- La2ZnSe4 (P21/m, #11): r2SCAN+rVV10 EFG tensor eigenvalue Vzz for Zn -1.14 ×10²¹ V/m², electric field gradient asymmetry η at the zinc nucleus 0.72, absolute value of the nuclear quadrupole coupling constant of zinc 3.37 MHz, highest zero-field quadrupole resonance frequency of the Zn nuclei 0.933 MHz